wurtzite Al0.67Sc0.33N(0001) capacitor with short-circuited Pt(111) electrodes, 8 cation planes thick, ordered alloy with zigzag chains of the rarer cation, fcc Pt strained to fit the film, abrupt single-domain model, polarized from bottom to top, with one added N atom in the top electrode, one per 55 Å², neutral cell | LDA on r2SCAN+rVV10 geometries (remark: not checked against measurements) | ΔE_f(added N), N2 reference at 0 K, uncorrected: 0.21 eV